Simulation summary

At the optB88-vdW//rev-vdW-DF2 level, the surface reaction Mo(CH2CHCHCH2)2* + O* ⟶ Mo(CH2CHCHCH2)(CH2CHCCH2)* + OH* on the Mo(110) slab (remark: the same calculation in rev-vdW-DF2 missed its lab check; the barrier may be far too high, as the path may not begin at the reactant's lowest pose) shows a transition-state energy relative to the separately adsorbed reactants of 1.69 eV.
According to RPBE//rev-vdW-DF2, the surface reaction CH3OH* + O* ⟶ CH3O* + OH* on the Ru(10-11) slab has a transition-state energy relative to the separately adsorbed reactants of 0.51 eV.
At the optB88-vdW//rev-vdW-DF2 level, the reaction of adsorbed cyclo[C(CHCH3)CHCHCHCH] with adsorbed O to adsorbed cyclo[C(CHCH2)CHCHCHCH] and OH on Ir(111) (remark: the same calculation in rev-vdW-DF2 missed its lab check; a lower path, on which other bonds change too, may exist) shows a transition-state energy relative to the separately adsorbed reactants of 1.60 eV.
At the optB88-vdW//rev-vdW-DF2 level, the reaction Rh(chd)* + O* → Rh* + cyclo[CH(O)CHCH2CH2CHCH]* on Rh(211) (chd: 1,3-cyclohexadiene) (remark: the same calculation in rev-vdW-DF2 missed its lab check; the barrier may be too low, as DFT didn't follow the whole path) shows a transition-state energy relative to the separately adsorbed reactants of 2.55 eV.